Calculated properties

Within r2SCAN, La2Pt2Zn [Immm] is found to have an E_form of -1.02 eV/atom.

HgCd₂S₂Te [Imm2] (under biaxial strain of +3% in the (010) plane, other dimensions fixed) was studied in Stillinger-Weber (force field), where its strain-induced change in total energy equals 18.30 meV per atom and its mean biaxial stress (tension positive) equals 3.368 GPa.

AgY₃Mg₂ [P4/mmm] was studied in WC, where its mean density of states in a window of roughly ±0.2 eV centred on E_F equals 1.068 states/eV per atom.

Within r2SCAN, Sc₂N [I4₁/amd] is found to have an E_form of -1.42 eV/atom.

Al₂Ga₃InAs₆ [P3m1] was studied in OFR2, where its atomic volume equals 23.4 Å^3/atom.

Zn₂AgTa [P4mm] was studied in LDA, where its E_form equals 0.02 eV/atom.

Within r2SCAN, GaNbTiHf [Cmm2] is found to have an atomic volume of 17.9 Å^3/atom.

Within PET-OMat-S (machine-learned potential), Zn₂GeSiN₄ [I4̄2m] is found to have an atomic volume of 11.1 Å^3/atom.

Within PBEsol, Sc₂CF₂ [P3̄m1] is found to have an electron effective mass m* of 0.59 m_0.

Within r2SCAN, Sc3HfSb2C2 [P3m1] is found to have a mass density of 6.772 g/cm3, a mean NN distance of 2.483 Å, a lattice constant a of 3.420 Å, a cell length c of 14.06 Å and an average nearest-neighbor distance at the 12-coordinate Sb site of 3.232 Å.

Within HSE03, PbGe [Cm] (cell parameters taken from SnGe) is found to have a calculated VBM–CBM gap of 0.00 eV.

SnPt₂HfCa [I4̄m2] was studied in optB86b-vdW, where its E_form equals -0.85 eV/atom.

Within Stillinger-Weber (force field), Hg₂Cd₃Se₂Te₃ [R3m] is found to have a Hill-averaged shear modulus G_H of 19.96 GPa, a polycrystalline Young's modulus (Hill) of 52.34 GPa, an elastic stiffness coefficient c11 of 75.24 GPa, an elastic stiffness coefficient c12 of 33.06 GPa, an elastic stiffness coefficient c13 of 30.20 GPa and an elastic stiffness coefficient c33 of 78.19 GPa.

Within PBEsol, Ga₄SrO₇ [C2/c] (under uniaxial strain of +0.75% in the [010] direction) (remark: without LO-TO splitting) is found to have a highest optical phonon frequency at Γ of 797 cm^-1.

Nb₄Zr [R3̄m] was studied in BLYP, where its mean density of states in a window of roughly ±0.2 eV centred on E_F equals 1.650 states/eV per atom.

PtCuPd₄Fe₂ [Cmmm] was studied in optB86b-vdW, where its mean density of states in a window of roughly ±0.4 eV centred on E_F equals 0.830 states/eV per atom, its spin polarization P close to the Fermi level equals -41.27 % and its maximum atom-resolved spin moment equals 3.180 μ_B.

Within PBEsol, CaGeTe₂ [R3̄m] is found to have an elastic stiffness coefficient c13 of 35.26 GPa, an elastic stiffness coefficient c33 of 77.71 GPa, an elastic stiffness coefficient c44 of 43.43 GPa, a ν_H of 0.239, a longitudinal sound speed in the polycrystalline material of 4.041 km/s and an aggregate shear-wave velocity V_S of 2.365 km/s.

SnHgSe [Cmme] (+2% equibiaxial strain in (001)) was studied in rVV10, where its atomic volume equals 29.5 Å^3/atom.

Within HSE06, Zn₂PdLaCa [C2] is found to have a mean density of states in a window of roughly ±0.4 eV centred on E_F of 0.520 states/eV per atom, a maximum zone-centre phonon frequency ω_max of the modelled cell of 223.8 cm^-1 and a ΔH_mix relative to Ca₂PdZn₂ (Immm) and La₂PdZn₂ (Immm) of 7.140 meV per atom.

Within MACE-MPA-0 (machine-learned potential), Ga₂InPd₄Sc [P4/mmm] (remark: without LO-TO splitting) is found to have a highest optical phonon frequency at Γ of 216 cm^-1.

Within r2SCAN, Ag3PS4 [Pmn21] (-0.5% biaxial strain in the (100) plane) (remark: without LO-TO splitting) is found to have a highest optical phonon frequency at Γ of 534 cm^-1.

Within rev-vdW-DF2, MgC₂ [P4₂/mnm] is found to have an atomic volume of 12.7 Å^3/atom.

Within HSE06, stannite SnZnAg₂S₄ is found to have an E_form of -0.49 eV/atom.

Within PBEsol+SOC, cubic Rb₂TeBr₆ (cell parameters taken from Cs₂TeBr₆) is found to have an electron effective mass m* of 0.48 m_0.

LiScSn2O6 [R3] was studied in PBEsol, where its Hill-averaged shear modulus G_H equals 74.12 GPa, its polycrystalline Young's modulus (Hill) equals 189.4 GPa, its elastic stiffness coefficient c11 equals 248.1 GPa, its elastic stiffness coefficient c12 equals 103.4 GPa, its elastic stiffness coefficient c13 equals 88.89 GPa and its elastic stiffness coefficient c33 equals 223.0 GPa.

RhB [P6̄m2] was studied in r2SCAN, where its elastic stiffness coefficient c13 equals 183.6 GPa, its elastic stiffness coefficient c33 equals 641.8 GPa, its elastic stiffness coefficient c44 equals 102.6 GPa and its ν_H equals 0.392.

Cu₂SrSiS₄ [I4̄2m] was studied in HSE06, where its calculated VBM–CBM gap equals 2.56 eV. Experiment gives Cu2SrSiS4 (trigonal) a band gap of 3.4 eV.

Within PBEsol, Cd₂RaSb₂ [P3̄m1] is found to have an atomic volume of 32.7 Å^3/atom.

Hf4Ta3WSi4 [I-42m] was studied in PET-OMat-S (machine-learned potential), where its E_form equals -0.61 eV/atom.

Within SCAN+rVV10, SnMg₂GeN₄ [Pmn2₁] is found to have an atomic volume of 12.6 Å^3/atom.

K₃TeH [Pm3̄m] was studied in PBEsol, where its calculated smallest direct gap equals 3.163 eV.

Within LDA, K2GaScO4 [P2/m] (remark: doubtful: it includes the strain energy of another functional's geometry) is found to have an E_form of -2.57 eV/atom.